Simulation summary

| compound | space group | functional | remark | mixing enthalpy with respect to I4/mmm Ba3PdO4 and I4/mmm Pb3PdO4 [meV atom⁻¹] |
|---|---|---|---|---|
| tetragonal PdPbBa2O4 | No. 139 | LDA | doubtful: it includes the strain energy of another functional's geometry | -75.56 |